| formula | space group | case | theory | result | measured |
|---|---|---|---|---|---|
| Nb3HfCN3 | P4mm, no. 99 | - | r²SCAN | cell volume per atom 11.1 Å3/atom | - |
| tetrataenite (NiFe) | - | +1% biaxial strain in the (110) plane | GGA-PBEsol | density of states within about 0.2 eV of the Fermi energy 0.635 states/eV per atom; Fermi velocity averaged over the Fermi surface 4.498 10⁵ m/s; spin polarization P close to the Fermi level -31.36 %; maximum local spin moment 2.600 Bohr magnetons; strain energy 1.575 meV atom⁻¹; mean in-plane stress (negative in compression) 2.229 GPa | unstrained Fe0.5Ni0.5 (alloy, Fm-3m): ordered moment = 2.6 μB (for Fe, neutron diffraction and magnetometry) |